First-principles data

| Formula | Symmetry | Theory | Result |
|---|---|---|---|
| hexagonal Ca$_3$InN$_3$ | P6$_3$/m | r2SCAN | B$_0$ 80 GPa |
| monoclinic C$_{10}$H$_{12}$AgAsF$_6$N$_4$ | C2/c | r2SCAN+rVV10 | avg. Bader vol. (Ag) 23.4 Å³; avg. Bader vol. (C) 10.0 Å³; avg. Bader vol. (As) 5.0 Å³; avg. Bader vol. (N) 13.9 Å³; avg. Bader vol. (H) 5.2 Å³; avg. Bader vol. (F) 14.7 Å³ |
| monoclinic TiTaC | C2/m | r2SCAN | occupation n_3d per Ti atom 2.8; occupied Ti 3d band center relative to the Fermi level -1.89 eV; occupation n_5d per Ta atom 3.8; occupied Ta 5d band center relative to the Fermi level -2.57 eV; occupation n_2p per C atom 3.3; occupied C 2p band center relative to the Fermi level -3.97 eV |
| monoclinic Cs$_2$Sc$_2$ZrSe$_6$ | C2/m | r2SCAN+rVV10 | m$_h$* (∥ a) 0.37 m_0; hole mass along the b-axis 0.39 m_0; effective hole mass along the ab-plane normal 26 m_0 |
| orthorhombic Rb$_2$Pd$_3$HfS$_6$ | Fmmm | r2SCAN + spin-orbit coupling | bandgap (r2SCAN, SOC included) 1.41 eV |
| Np3Se4 | I-43d | r2SCAN | CIELAB lightness L* 58; CIELAB a* 3; colour coordinate b* 1; CIELAB chroma C* 3 |
| PtTiF6 | C2/m | r2SCAN+rVV10 | ΔH$_f$ -2.65 eV per atom |
| trigonal Ca$_2$Rh$_{12}$Si$_7$ | P$\bar{3}$ | r2SCAN | mean Bader charge on calcium atoms 1.41 e; mean Bader charge on rhodium atoms -0.71 e; mean Bader charge on silicon atoms 0.82 e |